Task: estimate the WC result for the (0 1 0) facet of Ga3Al2P4As (No. 8) (5.8-Å-thick slab).
Answer: E_vac − E_VBM 5.5 eV

Q: What does PBE0@PBE give for a Ga atom occupying a Bi lattice site (site 2 of 4) in a sheet of ordered Bi2S0.5Se2.5 (1-in-8 replacement)?
A: The E_vac − E_VBM is 6.6 eV.

Q: What does rev-vdW-DF2 give for the (0 0 1) facet of Sc2InN3 (No. 71) (19.4-Å-thick slab)?
A: The E_vac − E_VBM is 4.0 eV.

Experimentally, SiO2 (amorphous) has an ionisation energy of 9.4 eV.
Task: estimate the HSE06@PBE result for the (0 0 1) facet of α-cristobalite SiO2 (No. 92) (8.7-Å-thick slab).
Answer: E_vac − E_VBM 9.5 eV

Task: estimate the LDA result for a slab model of the (11-20) surface of ordered Ga0.5Al0.5N (~8 Å thick).
Answer: E_vac − E_VBM 6.0 eV

Q: What does PBEsol give for the (10-11) surface of C (R-3) (13.4 Å film, hydrogen-capped)?
A: The E_vac − E_VBM is 3.8 eV.

Measurements on SnO (P4/nmm) find an ionisation energy of 4.65 eV (film, p-type, measured in air, photoelectron spectroscopy in air).
Task: estimate the LDA result for a sheet of alpha-SnO (P4/nmm) (2 layers).
Answer: E_vac − E_VBM 4.6 eV

Task: estimate the PBE result for the (0001) facet of phenacite-type Ge3N4 (7.7-Å-thick slab).
Answer: E_vac − E_VBM 5.9 eV